DFT results

Q: What does optB88-vdW//rev-vdW-DF2 give for the reaction 2 Ni(PF3)4(g) + 27 [Al(CH3)2Cl]2(g) + 57/2 H2(g) → Ni2Al3(s) + 24 Al(CH3)2F(g) + 27 Al(CH3)Cl2(g) + 33 CH4(g) + 8 PH3(g) (remark: this method missed its lab check, putting depositions too far uphill)?
A: The reaction energy (electronic) is -3.47 eV, the free energy change of the reaction at 200 °C, 1 bar of each gas is -31.26 eV, the free energy change of the reaction at 300 °C, 1 bar of each gas is -37.16 eV and the free energy change of the reaction at 400 °C, 1 bar of each gas is -42.87 eV.

Q: What does DFT-r2SCAN give for tetragonal ZrO₂:Y,W (P42/nmc, 6.25% Y and 3.12% W relative to all cations) (stress-free, one quasi-random Zr29Y2WO64 cell) (remark: not checked against measurements)?
A: The smallest pseudocubic lattice constant is 5.107 angstrom, the length of the middle pseudocubic axis is 5.122 angstrom and the long-axis lattice parameter of the pseudocubic cell is 5.222 angstrom.

Q: What does optB86b-vdW give for a parallel bilayer of H-WTe2 on GaS midway between AbbA BcB and AbbA CaC stacking (sites lettered from the bottom, anions in capitals, strained to a common lattice) (remark: not checked against measurements; sensitive to the choice of valence shells)?
A: The energy relative to AbbA BcB stacking is 8.04 meV per unit cell and the perpendicular distance between facing atomic planes of neighbouring layers is 3.436 angstrom.

Q: What does DFT-PBEsol give for boron interfacial diffusion at the coincidence-lattice interface of Ru(0001) against N-terminated TiN(111) (matched at 16:13 surface cells, rotated by 13.9°, TiN strained by 0.3% and 0.3%) (remark: the same calculation in r2SCAN missed its lab check; an idealized interface)?
A: The boron interstitial migration energy in the [21̄1̄0] direction is 1.96 eV and the boron interstitial migration energy in the [011̄0] direction is 1.96 eV.

Q: What does RPBE-D3//r2SCAN+rVV10 give for aniline adsorbed on α-cristobalite SiO2(101) with 4.9 OCH3 per nm² (coverage 0.61 per nm², intact) (remark: not checked against measurements; at best metastable, as a reacted form is lower in r2SCAN+rVV10)?
A: The adsorption energy (negative if bound) is -0.62 eV.

Task: estimate the DFT-r2SCAN result for La on Al's site next to interstitial H in α-Al2O3 in R-3c (charge +1) (remark: such values missed their lab check, which had only other elements).
Answer: initial-state contribution to the Al 2p XPS binding-energy shift from the pristine crystal, averaged over 2 atoms 2.1 Å from the defect centre 0.48 eV, Al 2p initial-state CLS (binding-energy scale, perfect-crystal reference) of one atom at a distance of 2.8 Å from the defect centre 0.57 eV and Al 2p initial-state CLS (binding-energy scale, perfect-crystal reference) of one atom at a distance of 4.0 Å from the defect centre 0.35 eV

Q: What does r2SCAN with half a core hole give for an O atom (of a hydroxyl; neighbours Ga at 1.88 Å (which has 4 O), Zn at 1.98 Å (4 O); H at 1.037 Å; 1.04 Å from the defect) at interstitial H (charge +1; as a hydroxyl; nearest metals Ga at 2.3 Å, Zn at 2.4 Å, Ga at 2.4 Å, Ga at 2.6 Å and Zn at 2.7 Å) in amorphous GaZnO_x (Ga/Zn = 1/2) (remark: such values missed their lab check; a learned potential made the glass)?
A: The defect-induced shift of the same atom's O K-edge onset is 1.72 eV and the O K-edge XANES centroid shift (same atom, with defect minus without) is 1.29 eV.

Q: What does harmonic transition-state theory on r2SCAN+rVV10//rev-vdW-DF2 give for the reaction TiCp2* → Ti(Cp)* + (Cp)* on Si/Ti-terminated C54-TiSi2(131) (axes a < b < c) (remark: the same calculation in rev-vdW-DF2 missed its lab check on barriers; an adsorbate's ring lies on the surface, and has nearly left its metal)?
A: The log10 of the forward rate coefficient in s⁻¹ at 200 °C is 3.7, the log10 of the forward rate coefficient in s⁻¹ at 300 °C is 5.3 and the log10 of the forward rate coefficient in s⁻¹ at 400 °C is 6.4.

Task: estimate the PBEsol on HSE06 geometries result for a Ru substitutional on Al in aluminum nitride (AlN) (charge -1, spin 1, about C3v symmetry, nucleus: Al with 4 N at 1.85 to 1.92 Å, 2.92 Å from the atom with the most spin, mean of 3 alike) (remark: the ground state is unsure; the isotropic part lacks core polarization).
Answer: ²⁷Al isotropic hyperfine coupling constant -1.30 MHz and axial part b of the aluminum-27 hyperfine interaction (A∥ = A_iso + 2b) 0.69 MHz

Task: estimate the DD-PBE0 on HSE06 geometries result for C on N's site next to P on Si's site in Si2N2O in Cmc21 (charge +1, spin 1/2, about C1 symmetry, nucleus: Si with 1 O at 1.62 Å, 2 N at 1.71 to 1.72 Å and 1 C at 1.83 Å, 1.83 Å from the atom with the most spin, mean of 2 alike) (remark: the isotropic part lacks core polarization).
Answer: A_iso(²⁹Si) 34.9 MHz and anisotropic ²⁹Si hyperfine constant b (A∥ = a + 2b) 0.97 MHz

Task: estimate the rev-vdW-DF2 with HSE06 band edges result for a Sn substitutional on Ga in ordered Ga₀.₂₅Al₀.₇₅P in P4̄3m, cubic (an ordered alloy, with the pure elements as reservoirs) (remark: not checked against measurements).
Answer: formation energy ΔEf with the Fermi level at the center of the bandgap 0.97 eV and ground-state defect charge for EF − EV = Eg/2 1 e

Q: What does HSE06 ΔSCF give for a Zr atom (bonded to 6 O at 2.07 to 2.28 Å; 2.2 Å from the defect's centre; 4.0 Å into the orthorhombic Hf0.5Zr0.5O2 from the interface) at an O vacancy (charge +1; spin moment 1 μB; 4.5 Å into the orthorhombic Hf0.5Zr0.5O2 from the interface) in a stack of orthorhombic Hf0.5Zr0.5O2(100) on amorphous SiO2 (remark: atoms' shifts narrowly missed their lab check; one small model of the interface; the alloy is an ordered stand-in; the mean of any spin-split line; includes a move of the unpaired electrons, which photoemission may not show)?
A: The Zr 3d BE shift vs. the same atom without the defect is -0.75 eV.

Task: estimate the ωB97M-V//ωB97X-D3(BJ) result for the gas-phase dissociative ionization e⁻ + ScH(NMe2)2 → ScH(NMe2) + NMe2⁺ (rearranged) + 2 e⁻ (remark: not checked against measurements).
Answer: reaction threshold energy from thermochemistry at 0 K 9.58 eV

Task: estimate the PBE0-D3(BJ) on r2SCAN+rVV10 geometries result for the reaction Si-Si + CH3OH → Si-OCH3 + H-Si of one molecule with one Si-Si bond in hydrogenated amorphous silicon, with 10% H (modelled as H12Si108) (at one 2.47 Å bond picked for a low transition state, with the attacked Si bonded to 4 Si, and the leaving Si to 4 Si at angles of 102°, 104° and 135° to the bond) (remark: not checked against measurements; a learned potential made the glass; other bonds change too; some cells of the glass have a lower form).
Answer: energy of the molecular precursor state relative to the gas-phase molecule plus the empty glass -0.61 eV

Task: estimate the RPBE//rev-vdW-DF2 result for MoCl₅ on Si-terminated tetragonal MoSi₂(112) in the presence of preadsorbed iodine (5.6 × 10¹⁴ atoms/cm²) (1.24 nm² cell) (remark: the same calculation in rev-vdW-DF2 missed its lab check on clean surfaces; the surface itself rearranges; the layer rearranges into a higher form than its reference, and a lower one may exist; an adsorbed state may be short-lived; the search may have missed a lower arrangement of the layer; it binds differently on the clean surface).
Answer: coverage-induced change in adsorption energy from the clean surface (positive if weaker) 2.75 eV

Q: What does DFT-HSE06 give for the C-for-Si substitution in the near-interface region of the SiO₂/4H-SiC(112̄0) stack (0.6 Å into the amorphous SiO2 from interface 2, at a site bonded to 1 C + 3 O) (remark: one site in one model; involves a charge that breaks a bond of the interface's own; its depth differs with its charge)?
A: The total spin moment in charge state -2 is 0.00 Bohr magnetons, the nearest-neighbor distance of the C atom, to O, charge state -2 is 1.186 angstrom and the partial charge of the carbon atom from intrinsic atomic orbitals, charge state -2 is 0.74 e.